Computed values

FeAu7 in Im-3m; revPBE; net moment 0.41 μB/atom
FeI2, sheet, +1.2% biaxial strain in its plane; PW91; net moment 1.33 μB/atom
Co₂Cu in I4/mcm, No. 140; GGA-PBE; net moment 1.13 μB/atom
WVO₄ in Cmmm, No. 65; GGA-PBEsol; net moment 0.34 μB/atom